DFT results

1. InAl5 [#10]: DFT-PBEsol volume 18 Å³ per atom
2. InGaAl2O6 [P1]: DFT-PBEsol (remark: doubtful: it relaxed to a cell whose proportions differ from the given one's by over 8%) volume 11 Å³ per atom
3. CuFe(11-20) slab [#166], t_film = 8.7 Å: DFT-PBE magnetic moment 1.3 μB per atom
4. Zn3AlGaO6 [#6]: SevenNet-l3i5 (machine-learned potential) formation energy -1.8 eV per atom
5. ZrSnS2Se2 [#6]: PET-OMat-S+D3(BJ) (machine-learned potential) formation energy -0.9 eV per atom
6. Ba2FeNbO6 [#123]: DFT-r2SCAN (remark: not the ground state) density of states within about 0.4 eV of the Fermi level 0.141 states/eV per atom, spin polarisation near the Fermi level -53.80 %, largest spin moment on one atom 3.990 μB
7. TaGe2, (0001) slab, approx. thickness 9 Å, Al instead of the outermost Ge: DFT (LDA) density of states within about 0.2 eV of the Fermi level 0.673 states/eV per atom
8. Ga2Al3As5 [Cm]: PET-MAD-S 1.6 (machine-learned potential) volume 23 Å³ per atom
9. α-ZrSi(0 0 1) slab [#62], t_film = 5.3 Å: DFT-r2SCAN mean distance to the nearest neighbour 2.564 Å, distance between the film's outermost nuclei 4.128 Å, shortest distance between two atoms 2.406 Å
10. GaAl3Sb4 [#160]: DFT (LDA) theoretical band gap 0.4 eV
11. GaBSb2 [R3m], (11-20) surface, 4.0 Å film: DFT-PBEsol surface energy 0.5 J/m²
12. TiS(10-10) slab [#194], t_film = 5.5 Å: DFT (LDA) surface energy 1.3 J/m²